rearranged form of bare monoclinic HfO2(001), then modified (added HCl: 0.9 per nm²), recoil ejection of HfCl from the surface, whole-group outward normal kick of HfCl (shared ligands counted), surface bonds 5 Hf-O + 1 Cl-Hf, Hf depth 1.97 Å below the highest atom, 1.06 nm² cell at 0 K
functional: r2SCAN
average QTAIM charge of the O atoms directly bonded to it before the impulse: -1.28 e